Calculated properties

Within MACE-MPA-0 (machine-learned potential), orthorhombic Ta$_{5}$Pd intermetallic [Cmmm] is found to have a B$_{0}$ of 209 GPa.
Cd3ZnSe4 [R3m] (at 2 GPa) was studied in optB88-vdW, where its calculated band gap equals 0.52 eV.
hexagonal AsCa$_{3}$InO$_{3}$ [P6$_{3}$/mmc] was studied in MACE-MPA-0 (machine-learned potential), where its lowest zone-center optical phonon frequency (negative if imaginary) equals -210.1 cm^-1.
Within HSE06, trigonal Ti$_{3}$TaAl$_{2}$C$_{2}$ (titanium tantalum aluminum carbide) [P3m1] (in the unit cell of Ti$_{3}$TaIn$_{2}$C$_{2}$) is found to have a calculated band gap of 0.00 eV.
Within PBEsol, trigonal Br$_{6}$CsLiRbRh [P3m1] ((11$\bar{2}$0) biaxial strain, ε = +3%) is found to have an average volume per atom of 31.4 Å³ per atom.
Within r2SCAN+D3(BJ), monoclinic Se$_{5}$SnTeZr$_{2}$ [Cm] is found to have a formation energy from the elements of -1.10 eV per atom.
rhombohedral Ga$_{3}$InSe$_{2}$Te$_{2}$ [R3m] ((0001) biaxial strain, ε = +1%) was studied in PET-OMat-S+D3(BJ) (machine-learned potential), where its energy difference ΔE with respect to the unstrained lattice equals 1.364 meV per atom and its direction-averaged in-plane stress σ$_{ip}$ (positive for tension) equals 0.775 GPa.
triclinic LiS$_{8}$ (lithium sulfide) [P$\bar{1}$] (at 4.5 GPa) was studied in HSE06+D3(BJ), where its calculated band gap equals 0.00 eV.
Within r2SCAN, tetragonal HfZrIn intermetallic [I4mm] is found to have a formation energy from the elements of -0.26 eV per atom.
Within mBEEF, tetragonal Ti$_{2}$VAu intermetallic [P4/mmm] is found to have a calculated band gap of 0.00 eV.
Within HSE06, In3GaSbPAs2 [Cm] is found to have a calculated band gap of 0.00 eV.
Within r2SCAN, tetragonal ZrNi$_{2}$Si$_{2}$ (zirconium nickel silicide) [I4/mmm] ((110) biaxial strain, ε = -2.25%) is found to have a lowest zone-center optical phonon frequency (negative if imaginary) of 160.1 cm^-1.